Q: What does HSE12s give for Ti3WZn2 (P4/mmm)?
A: The average DOS within approximately ±0.4 eV of the Fermi level is 0.642 states/eV per atom.

Q: What does PBEsol give for cobalt distannide (#140)?
A: The average DOS within approximately ±0.4 eV of the Fermi level is 0.563 states/eV per atom.

Task: estimate the PBEsol result for Mg2TiPb (#12).
Answer: average DOS within approximately ±0.4 eV of the Fermi level 0.722 states/eV per atom

Task: estimate the AM05 result for Y2SbSe (C2/m).
Answer: average DOS within approximately ±0.4 eV of the Fermi level 0.396 states/eV per atom